[r²SCAN+rVV10] half-Heusler LiMgBi: density = 5.21 g/cm³, energy above competing phases = 179 meV/atom, cohesive energy = 2.34 eV/atom
[HSE] PbCd2I3Cl3 (R3, No. 146): calculated least direct gap = 2.42 eV
[r²SCAN] Cs3NaTiO4 (P2_13, No. 198): magnetic moment = 0.00 μB per atom
[r²SCAN+rVV10] Lu4CuTe8 (Pm, No. 6): ratio of the highest to the middle plasma frequency = 18.4
[r²SCAN] Zr6TcSb2 (P-62m, No. 189): density = 7.51 g/cm³, energy above competing phases = 10 meV/atom, cohesive energy = 5.64 eV/atom, states at Fermi level = 0.87 per eV per atom
[r²SCAN] Ca2ZnP2 (Pmmn, No. 59): density = 3.14 g/cm³, cohesive energy = 3.61 eV/atom
[GGA-PBEsol] LiPdPtAl (F-43m): density = 10.58 g/cm³, states at Fermi level = 0.37 per eV per atom
[r²SCAN+rVV10] Bi3SBr3 (C2/m, No. 12): volume = 32.0 Å³ per atom